bare Ir(111) slab, Cl atom (in Cl3Sn; bonded to Sn, and to Ir of the surface; one of 3 alike) of reacted SnCl4 (split into Cl3Sn (on Ir) and Cl (on Ir)), 0.98 nm⁻² coverage; RPBE ΔSCF on r²SCAN+rVV10 geometries (remark: not checked against measurements; other products may be lower); core-level Cl 2p3/2 binding-energy shift (relative to Cl bonded to Sn in gaseous SnCl4, after adding the adsorbate-free surface's work function) -3.03 eV
a-InGaZnO₄ (low density, 4.75 g/cc), O atom (bonded to 1 Ga and 2 Zn; 3.63 Å from the defect) at an O vacancy (charge +2; the missing O was bonded to 2 In and 1 Zn; nearest metals In at 2.5 Å, Zn at 2.6 Å, In at 2.7 Å, Ga at 3.3 Å and Ga at 3.6 Å); LAK on r²SCAN geometries (remark: such values missed their lab check; a learned potential made the glass; the structure isn't a minimum in HSE06; includes a lasting rearrangement of the glass); quadrupole coupling C_Q of ¹⁷O 3.56 MHz
Ge–Si oxidation by HO₂⁻(aq) in SiGe modeled as the GeH(SiH₃)₂-SiH₃ cluster, extra explicit H2O: 3, etchant: 1 mol/L, reaction type: multistep oxidation; ωB97M-V/C-PCM//B3LYP-D4 (remark: this method missed its lab check); Gibbs energy of the reactant complex relative to the separated reactants (25 °C) 25.9 kJ/mol; Gibbs energy of the first transition state relative to the separated reactants (Si-O forms, 25 °C) 31.4 kJ/mol; Gibbs energy of the first intermediate relative to the separated reactants (with the bond whole, 25 °C) 1.6 kJ/mol; Gibbs energy of the second intermediate relative to the separated reactants (with the bond broken and nothing in its place, 25 °C) -5.0 kJ/mol; Gibbs energy of the third transition state relative to the separated reactants (Ge-O forms and O-O breaks, 25 °C) 37.9 kJ/mol; Gibbs energy of the product complex relative to the separated reactants (25 °C) -405.4 kJ/mol
amorphous TiO2 with 4.1 OH per nm², reaction C3H9Si* + H2O → C3H10OSi + H* at a full inhibitor layer of (dimethylamino)trimethylsilane (bound by SiMe3(NMe2) + H* → SiC3H9* + C2H7N; 3.4 per nm²), 1.46 nm² cell; HSE06-D3(BJ)//r²SCAN+rVV10 (remark: r2SCAN+rVV10 missed its lab check on layers' densities and losses; one patch of a glass that a learned potential made); activation barrier (from the adsorbed state) 1.28 eV; transition-state energy (relative to the separated reactants) 0.90 eV; reaction energy (from the separated reactants to the adsorbed products) -0.28 eV; reaction energy (from the separated reactants to the separated products) 0.84 eV; desorption energy of the gaseous product 1.12 eV